First-principles data

A-type lanthanum(III) oxide, Cu atom occupying a La lattice site, charge +1, spin 1/2, about C1 symmetry, nucleus: La with 7 O at 2.33 to 2.81 Å, 2.81 Å from the atom with the most spin by r²SCAN on HSE06 geometries (remark: a lower, rearranged state exists; the isotropic part lacks core polarization) => isotropic ¹³⁹La hyperfine coupling a -15.1 MHz, axial ¹³⁹La hyperfine coupling b (A∥ = a + 2b) -0.77 MHz